Computed values

With r2SCAN (VASP, hop ceiling: 8), we obtain for oxygen on Rh(111), after 1000 L of O2 at 250 K a differential adsorption energy of atomic oxygen at the coverage reached of -1.55 eV and an E_ads,avg(O) of -1.85 eV.
Calculations on the monolayer Pd/Au(111) surface with oxygen adsorbed from 3 L of O₂ at 350 K with r2SCAN (VASP) yield a differential adsorption energy of atomic oxygen at the coverage reached of -1.59 eV and an E_ads,avg(O) of -1.55 eV.
With the mean of r2SCAN and BEEF-vdW, we obtain for the monolayer Pt/Ru(0001) surface with oxygen adsorbed from 10 L of O₂ at 450 K a differential adsorption energy of atomic oxygen at the coverage reached of -0.37 eV and an E_ads,avg(O) of -0.31 eV.
Calculations on oxygen on Cu(111), after 10 L of O2 at 450 K with r2SCAN (VASP) yield a differential adsorption energy of atomic oxygen at the coverage reached of -1.71 eV and an E_ads,avg(O) of -1.76 eV.
Calculations on the monolayer Pt/Ir(111) surface with oxygen adsorbed from 3 L of O₂ at 400 K with r2SCAN (VASP) yield a differential adsorption energy of atomic oxygen at the coverage reached of -0.73 eV and an E_ads,avg(O) of -0.66 eV.
Calculations on O/Os(0001) after exposure to 3 L of O₂ at 200 K with BEEF-vdW (VASP) yield a differential adsorption energy of atomic oxygen at the coverage reached of -1.65 eV and an E_ads,avg(O) of -2.04 eV.
With the mean of r2SCAN and BEEF-vdW, we obtain for O/Ru(0001) after exposure to 3 L of O₂ at 350 K a differential adsorption energy of atomic oxygen at the coverage reached of -2.26 eV and an E_ads,avg(O) of -2.79 eV.
With r2SCAN (VASP), we obtain for O/Ta(110) after exposure to 13.7 L of O₂ at 350 K a differential adsorption energy of atomic oxygen at the coverage reached of -5.17 eV and an E_ads,avg(O) of -5.24 eV.